Calculated properties

formula & symmetry & functional & elastic tensor component C44 [GPa] & Poisson's ratio from the Hill-averaged bulk and shear moduli & longitudinal acoustic velocity (polycrystalline average) [km s⁻¹] & aggregate shear-wave velocity V_S [km s⁻¹] & θ_D from elastic constants [K] & measured \\
\hline
Sc3RhAl3Si2 & P-62m & MACE-MPA-0 (machine-learned potential) & 88.98 & 0.223 & 6.956 & 4.152 & 531.7 & - \\
Ti3Mo2 & R-3m & EAM (force field) & 55.34 & 0.298 & 5.953 & 3.192 & 414.3 & Ti0.6Mo0.4 (alloy, bcc (β), Im-3m): Debye temperature 365 K (calorimetric, low-temperature specific heat) \\